DFT results

[r2SCAN+rVV10] antipolar orthorhombic (Pbca) Hf0.5Zr0.5O2 with Al on 3.12% of the cation sites and P on 3.12% of the cation sites, stress-free, one quasi-random Hf15Zr15AlPO64 cell: volume per cation = 33.21 Å³
[DD-r2SCAN + one-dimensional multiphonon theory with HSE06 coupling] wurtzite ZnO (P63mc), C on O's site, net spin 0 μB at charge +4 and 1 μB at charge +3 (remark: the same atoms are lower as another defect; one charge is never the lowest (negative U); an unsure charge correction; from an extrapolated curve; near or past the s-wave limit, so it only shows fast capture; such values missed their lab check badly, and real capture can be far faster): electron capture cross section by direct multiphonon emission at room temperature for the defect in charge state +4 = 1.8e-12 cm²